Computed values

r²SCAN gives RuNiGeSi [Pmn21, no. 31] ([100] axis strained uniaxially by -1%) a ΔE vs. the undeformed cell of 0.898 meV per atom and a tension-positive uniaxial stress of -2.071 GPa. rev-vdW-DF2 predicts that HfSSe [P3m1] (-1.2% biaxial strain in the (0001) plane) has a ΔE vs. the undeformed cell of 3.351 meV per atom and an average in-plane stress (tensile positive) of -1.940 GPa. PBE+U gives CsYNiF6 [Imma, no. 74] a maximum site-projected spin moment of 1.840 μB. r²SCAN gives Mg3Ir [P63/mmc, no. 194] a formation energy per atom of -0.36 eV/atom. HSE06@PBE gives BaNCSCl [P21/m] (+1.5% uniaxial strain along [010]) a theoretical bandgap of 5.31 eV. GGA-PBEsol gives Ru3Ni5Ge2Si2 [P3m1, no. 156] ((0001)-plane biaxial strain: +1.6%, cell clamped out of plane) an electronic density of states near the Fermi level (within about 0.4 eV) of 0.651 states/eV per atom, a ΔE vs. the undeformed cell of 10.40 meV per atom and an average in-plane stress (tensile positive) of 8.430 GPa. MACE-MPA-0 (machine-learned potential) predicts that SnSi4Ge5 [R3m, no. 160] (remark: without LO-TO splitting) has a maximum zone-center phonon frequency (no LO-TO splitting) of 317 1/cm. LDA predicts that LaSiGeTaO8 [I-4m2] (remark: doubtful) has a hole conductivity effective mass (directional harmonic mean) of 0.874 m₀.